First-principles data

compound & case & functional & remark & result \\
\hline
abstraction GeCl$_4$(g) + H(g) → GeCl$_3$(g) + HCl(g) & - & transition-state theory with Eckart tunneling on ωB97M-V//ωB97X-D3(BJ) & - & log10 of the rate constant in cm³ molecule⁻¹ s⁻¹ (100 °C, high-pressure limit) -16.2; log10 of the rate constant in cm³ molecule⁻¹ s⁻¹ (200 °C, high-pressure limit) -14.9; log10 of the rate constant in cm³ molecule⁻¹ s⁻¹ (300 °C, high-pressure limit) -14.0; log10 of the rate constant in cm³ molecule⁻¹ s⁻¹ (400 °C, high-pressure limit) -13.4 \\
the gas-phase abstraction Ir(EtCp)(chd) + H → Ir(cyclo[C(CHCH3)CHCHCHCH])(chd) + H2 & chd: 1,3-cyclohexadiene & transition-state theory with Eckart tunneling on PW6B95-D3(BJ)//ωB97X-D3(BJ) & not checked against measurements & log10 of the rate constant in cm³ molecule⁻¹ s⁻¹ (100 °C, high-pressure limit) -12.7; log10 of the rate constant in cm³ molecule⁻¹ s⁻¹ (200 °C, high-pressure limit) -12.3; log10 of the rate constant in cm³ molecule⁻¹ s⁻¹ (300 °C, high-pressure limit) -12.0; log10 of the rate constant in cm³ molecule⁻¹ s⁻¹ (400 °C, high-pressure limit) -11.8 \\
gas-phase reaction HCl + Si(OH)3(Si(OH)3) → SiH(OH)3 + SiCl(OH)3 & second reactant: a molecular model of an oxygen vacancy, which is an Si-Si bond; surface modeled: silica & transition-state theory with Eckart tunneling on r²SCAN-D4//ωB97X-D3(BJ) & not checked against measurements & log10 of the rate constant in cm³ molecule⁻¹ s⁻¹ (100 °C, high-pressure limit) -20.6; log10 of the rate constant in cm³ molecule⁻¹ s⁻¹ (200 °C, high-pressure limit) -19.2; log10 of the rate constant in cm³ molecule⁻¹ s⁻¹ (300 °C, high-pressure limit) -18.2; log10 of the rate constant in cm³ molecule⁻¹ s⁻¹ (400 °C, high-pressure limit) -17.5 \\
gas-phase oxidative addition Rh(C2H4)Cp + H2 → RhH2(C2H4)Cp & - & transition-state theory with Eckart tunneling on r²SCAN-D4//ωB97X-D3(BJ) & the same calculation in ωB97M-V missed its lab check on rates; in ωB97M-V at 300 °C it's limited by collisions, so only an upper bound; overstated, as the saddle lies below the reactants; may be far slower at low pressure & log10 of the rate constant in cm³ molecule⁻¹ s⁻¹ (100 °C, high-pressure limit) -8.8; log10 of the rate constant in cm³ molecule⁻¹ s⁻¹ (200 °C, high-pressure limit) -8.8; log10 of the rate constant in cm³ molecule⁻¹ s⁻¹ (300 °C, high-pressure limit) -8.7; log10 of the rate constant in cm³ molecule⁻¹ s⁻¹ (400 °C, high-pressure limit) -8.7 \\
the gas-phase protolysis Zn(CH3)2 + N2H4 → Zn(NH2NH)(CH3) + CH4 & - & transition-state theory with Eckart tunneling on PBE0-D3(BJ)//ωB97X-D3(BJ) & the same calculation in ωB97M-V missed its lab check on rates & log10 of the rate constant in cm³ molecule⁻¹ s⁻¹ (100 °C, high-pressure limit) -25.8; log10 of the rate constant in cm³ molecule⁻¹ s⁻¹ (200 °C, high-pressure limit) -23.3; log10 of the rate constant in cm³ molecule⁻¹ s⁻¹ (300 °C, high-pressure limit) -21.6; log10 of the rate constant in cm³ molecule⁻¹ s⁻¹ (400 °C, high-pressure limit) -20.3 \\
gas-phase silylation reaction MoOCl$_4$ + SiHCl$_3$ → MoO(SiCl$_3$)Cl$_3$ + HCl & - & transition-state theory with Eckart tunneling on r²SCAN-D4//ωB97X-D3(BJ) (ωB97X-V for some structures) & not checked against measurements & log10 of the rate constant in cm³ molecule⁻¹ s⁻¹ (100 °C, high-pressure limit) -32.9; log10 of the rate constant in cm³ molecule⁻¹ s⁻¹ (200 °C, high-pressure limit) -29.1; log10 of the rate constant in cm³ molecule⁻¹ s⁻¹ (300 °C, high-pressure limit) -26.6; log10 of the rate constant in cm³ molecule⁻¹ s⁻¹ (400 °C, high-pressure limit) -24.8 \\
the gas-phase reaction Mo(CO)5 + SiH3OH → MoH(OSiH3)(CO)5 & second reactant: a molecular model of a lone silanol, in its smallest model; surface modeled: silica & transition-state theory with Eckart tunneling on r²SCAN-D4//ωB97X-D3(BJ) & not checked against measurements & log10 of the rate constant in cm³ molecule⁻¹ s⁻¹ (100 °C, high-pressure limit) -24.7; log10 of the rate constant in cm³ molecule⁻¹ s⁻¹ (200 °C, high-pressure limit) -22.6; log10 of the rate constant in cm³ molecule⁻¹ s⁻¹ (300 °C, high-pressure limit) -21.1; log10 of the rate constant in cm³ molecule⁻¹ s⁻¹ (400 °C, high-pressure limit) -20.0 \\
gas-phase protolysis Ti(N(CH3)2)4 + NH3 → Ti(N(CH3)2)3(NH2) + HN(CH3)2 & - & transition-state theory with Eckart tunneling on r²SCAN-D4//ωB97X-D3(BJ) & the same calculation in ωB97M-V missed its lab check on rates & log10 of the rate constant in cm³ molecule⁻¹ s⁻¹ (100 °C, high-pressure limit) -20.6; log10 of the rate constant in cm³ molecule⁻¹ s⁻¹ (200 °C, high-pressure limit) -19.3; log10 of the rate constant in cm³ molecule⁻¹ s⁻¹ (300 °C, high-pressure limit) -18.4; log10 of the rate constant in cm³ molecule⁻¹ s⁻¹ (400 °C, high-pressure limit) -17.6 \\
abstraction SiHCl$_3$(g) + H(g) → SiCl$_3$(g) + H$_2$(g) & - & transition-state theory with Eckart tunneling on PBE0-D3(BJ)//ωB97X-D3(BJ) & - & log10 of the rate constant in cm³ molecule⁻¹ s⁻¹ (100 °C, high-pressure limit) -10.8; log10 of the rate constant in cm³ molecule⁻¹ s⁻¹ (200 °C, high-pressure limit) -10.7; log10 of the rate constant in cm³ molecule⁻¹ s⁻¹ (300 °C, high-pressure limit) -10.6; log10 of the rate constant in cm³ molecule⁻¹ s⁻¹ (400 °C, high-pressure limit) -10.5 \\
gas-phase reaction Hf(CH3O)(MeCp)2(CH3) + C6H5OH → Hf(OC6H5)(CH3O)(MeCp)(CH3) + MeCpH & second reactant: a molecular model of a phenolic hydroxyl; surface modeled: an oxidised carbon mask, or a resist; MeCpH: 1-methylcyclopentadiene & transition-state theory with Eckart tunneling on PW6B95-D3(BJ)//ωB97X-D3(BJ) & not checked against measurements; part of the path wasn't followed, so the barrier may be higher & log10 of the rate constant in cm³ molecule⁻¹ s⁻¹ (100 °C, high-pressure limit) -24.4; log10 of the rate constant in cm³ molecule⁻¹ s⁻¹ (200 °C, high-pressure limit) -22.8; log10 of the rate constant in cm³ molecule⁻¹ s⁻¹ (300 °C, high-pressure limit) -21.7; log10 of the rate constant in cm³ molecule⁻¹ s⁻¹ (400 °C, high-pressure limit) -20.9 \\
the gas-phase reaction Al(CH3CH(CH3)O)(CH3)2 + cyclo[NHSiH2NHSiH2] → Al(NHSiH2NHSiH2CH3)(CH3CH(CH3)O)(CH3) & second reactant: a molecular model of a silazane ring of two Si; surface modeled: silicon nitride & transition-state theory with Eckart tunneling on r²SCAN-D4//ωB97X-D3(BJ) & not checked against measurements; a structure keeps a stray imaginary mode; overstated, as the saddle lies below the reactants & log10 of the rate constant in cm³ molecule⁻¹ s⁻¹ (100 °C, high-pressure limit) -12.7; log10 of the rate constant in cm³ molecule⁻¹ s⁻¹ (200 °C, high-pressure limit) -13.5; log10 of the rate constant in cm³ molecule⁻¹ s⁻¹ (300 °C, high-pressure limit) -14.0; log10 of the rate constant in cm³ molecule⁻¹ s⁻¹ (400 °C, high-pressure limit) -14.4 \\
exchange reaction AlH(CH$_3$)$_2$(g) + SiH$_2$Cl$_2$(g) → Al(CH$_3$)$_2$Cl(g) + SiH$_3$Cl(g) & - & transition-state theory with Eckart tunneling on CCSD(T)//ωB97X-D3(BJ) & not checked against measurements; overstated, as the saddle lies below the reactants & log10 of the rate constant in cm³ molecule⁻¹ s⁻¹ (100 °C, high-pressure limit) -14.9; log10 of the rate constant in cm³ molecule⁻¹ s⁻¹ (200 °C, high-pressure limit) -14.8; log10 of the rate constant in cm³ molecule⁻¹ s⁻¹ (300 °C, high-pressure limit) -14.8; log10 of the rate constant in cm³ molecule⁻¹ s⁻¹ (400 °C, high-pressure limit) -14.7 \\
gas-phase reaction Ru(dmpd)2 + Si(NH2)4 → Ru(NHSi(NH2)3)(dmpd) + Hdmpd & second reactant: a molecular model of an amino group; surface modeled: silicon nitride; Hdmpd: 2,4-dimethyl-1,3-pentadiene, dmpd: 2,4-dimethylpentadienyl & transition-state theory with Eckart tunneling on r²SCAN-D4//ωB97X-D3(BJ) & not checked against measurements & log10 of the rate constant in cm³ molecule⁻¹ s⁻¹ (100 °C, high-pressure limit) -23.2; log10 of the rate constant in cm³ molecule⁻¹ s⁻¹ (200 °C, high-pressure limit) -21.6; log10 of the rate constant in cm³ molecule⁻¹ s⁻¹ (300 °C, high-pressure limit) -20.6; log10 of the rate constant in cm³ molecule⁻¹ s⁻¹ (400 °C, high-pressure limit) -19.9 \\
reaction TaF$_5$(g) + SiH$_3$N(CH$_3$)$_2$(g) → Ta(N(CH$_3$)$_2$)F$_4$(g) + SiH$_3$F(g) (ligand exchange) & - & transition-state theory with Eckart tunneling on ωB97M-V//ωB97X-D3(BJ) & not checked against measurements; overstated, as the saddle lies below the reactants & log10 of the rate constant in cm³ molecule⁻¹ s⁻¹ (100 °C, high-pressure limit) -12.1; log10 of the rate constant in cm³ molecule⁻¹ s⁻¹ (200 °C, high-pressure limit) -12.8; log10 of the rate constant in cm³ molecule⁻¹ s⁻¹ (300 °C, high-pressure limit) -13.3; log10 of the rate constant in cm³ molecule⁻¹ s⁻¹ (400 °C, high-pressure limit) -13.5 \\
gas-phase protolysis CoCp2 + CH3OH → Co(CH3O)Cp + CpH & - & transition-state theory with Eckart tunneling on ωB97M-V//ωB97X-D3(BJ) & this method missed its lab check on rates; needs a change of spin, so may be far slower & log10 of the rate constant in cm³ molecule⁻¹ s⁻¹ (100 °C, quartet path, high-pressure limit) -23.0; log10 of the rate constant in cm³ molecule⁻¹ s⁻¹ (200 °C, quartet path, high-pressure limit) -20.9; log10 of the rate constant in cm³ molecule⁻¹ s⁻¹ (300 °C, quartet path, high-pressure limit) -19.5; log10 of the rate constant in cm³ molecule⁻¹ s⁻¹ (400 °C, quartet path, high-pressure limit) -18.5 \\
gas-phase reaction ScCl$_3$ + N$_2$H$_4$ → Sc(NH$_2$NH)Cl$_2$ + HCl & - & transition-state theory with Eckart tunneling on PBE0-D3(BJ)//ωB97X-D3(BJ) & the same calculation in ωB97M-V missed its lab check on rates; overstated, as the saddle lies below the reactants; the pair may be trapped as a complex & log10 of the rate constant in cm³ molecule⁻¹ s⁻¹ (100 °C, high-pressure limit) -13.1; log10 of the rate constant in cm³ molecule⁻¹ s⁻¹ (200 °C, high-pressure limit) -12.6; log10 of the rate constant in cm³ molecule⁻¹ s⁻¹ (300 °C, high-pressure limit) -12.5; log10 of the rate constant in cm³ molecule⁻¹ s⁻¹ (400 °C, high-pressure limit) -12.5 \\
abstraction reaction SiCl$_4$ + CH$_3$ → SiCl$_3$ + CH$_3$Cl in the gas phase & - & transition-state theory with Eckart tunneling on CCSD(T)//ωB97X-D3(BJ) & this method's rates of abstraction were about tenfold off measurements & log10 of the rate constant in cm³ molecule⁻¹ s⁻¹ (100 °C, high-pressure limit) -31.3; log10 of the rate constant in cm³ molecule⁻¹ s⁻¹ (200 °C, high-pressure limit) -27.2; log10 of the rate constant in cm³ molecule⁻¹ s⁻¹ (300 °C, high-pressure limit) -24.6; log10 of the rate constant in cm³ molecule⁻¹ s⁻¹ (400 °C, high-pressure limit) -22.7 \\
silylation channel of the gas-phase TiI4 + SiH4 reaction leading to Ti(SiH3)I3 + HI & - & transition-state theory with Eckart tunneling on CCSD(T)//ωB97X-D3(BJ) & not checked against measurements; its basis overbinds saddles with such heavy atoms, so the barrier is probably too low & log10 of the rate constant in cm³ molecule⁻¹ s⁻¹ (100 °C, high-pressure limit) -39.8; log10 of the rate constant in cm³ molecule⁻¹ s⁻¹ (200 °C, high-pressure limit) -33.8; log10 of the rate constant in cm³ molecule⁻¹ s⁻¹ (300 °C, high-pressure limit) -29.9; log10 of the rate constant in cm³ molecule⁻¹ s⁻¹ (400 °C, high-pressure limit) -27.1 \\
exchange reaction In(CH$_3$)$_3$(g) + SiH$_2$Cl$_2$(g) → In(CH$_3$)$_2$Cl(g) + SiH$_2$ClCH$_3$(g) & - & transition-state theory with Eckart tunneling on PW6B95-D3(BJ)//ωB97X-D3(BJ) & not checked against measurements & log10 of the rate constant in cm³ molecule⁻¹ s⁻¹ (100 °C, high-pressure limit) -25.4; log10 of the rate constant in cm³ molecule⁻¹ s⁻¹ (200 °C, high-pressure limit) -23.3; log10 of the rate constant in cm³ molecule⁻¹ s⁻¹ (300 °C, high-pressure limit) -21.9; log10 of the rate constant in cm³ molecule⁻¹ s⁻¹ (400 °C, high-pressure limit) -20.9 \\
the gas-phase addition WO2Cl2 + HI → WO(OH)Cl2I & - & transition-state theory with Eckart tunneling on PW6B95-D3(BJ)//ωB97X-D3(BJ) & not checked against measurements; part of the path wasn't followed, so the barrier may be higher; may be far slower at low pressure & log10 of the rate constant in cm³ molecule⁻¹ s⁻¹ (100 °C, high-pressure limit) -19.4; log10 of the rate constant in cm³ molecule⁻¹ s⁻¹ (200 °C, high-pressure limit) -18.3; log10 of the rate constant in cm³ molecule⁻¹ s⁻¹ (300 °C, high-pressure limit) -17.4; log10 of the rate constant in cm³ molecule⁻¹ s⁻¹ (400 °C, high-pressure limit) -16.8 \\
gas-phase reaction NH3 + Si(OCH3)(OSiH3)3 → Si(OH)(OSiH3)3 + CH3NH2 & second reactant: a molecular model of a methoxy group; surface modeled: silica & transition-state theory with Eckart tunneling on ωB97M-V//ωB97X-D3(BJ) & not checked against measurements & log10 of the rate constant in cm³ molecule⁻¹ s⁻¹ (100 °C, high-pressure limit) -54.8; log10 of the rate constant in cm³ molecule⁻¹ s⁻¹ (200 °C, high-pressure limit) -46.1; log10 of the rate constant in cm³ molecule⁻¹ s⁻¹ (300 °C, high-pressure limit) -40.5; log10 of the rate constant in cm³ molecule⁻¹ s⁻¹ (400 °C, high-pressure limit) -36.4 \\
exchange reaction TiBr$_4$(g) + SiH(CH$_3$)$_3$(g) → TiHBr$_3$(g) + SiBr(CH$_3$)$_3$(g) & - & transition-state theory with Eckart tunneling on r²SCAN-D4//ωB97X-D3(BJ) & not checked against measurements & log10 of the rate constant in cm³ molecule⁻¹ s⁻¹ (100 °C, high-pressure limit) -28.2; log10 of the rate constant in cm³ molecule⁻¹ s⁻¹ (200 °C, high-pressure limit) -25.4; log10 of the rate constant in cm³ molecule⁻¹ s⁻¹ (300 °C, high-pressure limit) -23.5; log10 of the rate constant in cm³ molecule⁻¹ s⁻¹ (400 °C, high-pressure limit) -22.1 \\
exchange reaction CuCl(g) + Si$_2$H$_6$(g) → CuH(g) + SiH$_3$SiH$_2$Cl(g) & - & transition-state theory with Eckart tunneling on ωB97M-V//ωB97X-D3(BJ) & not checked against measurements & log10 of the rate constant in cm³ molecule⁻¹ s⁻¹ (100 °C, high-pressure limit) -15.5; log10 of the rate constant in cm³ molecule⁻¹ s⁻¹ (200 °C, high-pressure limit) -14.9; log10 of the rate constant in cm³ molecule⁻¹ s⁻¹ (300 °C, high-pressure limit) -14.5; log10 of the rate constant in cm³ molecule⁻¹ s⁻¹ (400 °C, high-pressure limit) -14.2 \\
bimolecular gas-phase addition step NH$_3$ + MoOF$_4$ → Mo(NH$_2$)(OH)F$_4$ & - & transition-state theory with Eckart tunneling on PW6B95-D3(BJ)//ωB97X-D3(BJ) (ωB97X-V for some structures) & not checked against measurements; may be far slower at low pressure & log10 of the rate constant in cm³ molecule⁻¹ s⁻¹ (100 °C, high-pressure limit) -33.5; log10 of the rate constant in cm³ molecule⁻¹ s⁻¹ (200 °C, high-pressure limit) -29.3; log10 of the rate constant in cm³ molecule⁻¹ s⁻¹ (300 °C, high-pressure limit) -26.4; log10 of the rate constant in cm³ molecule⁻¹ s⁻¹ (400 °C, high-pressure limit) -24.4 \\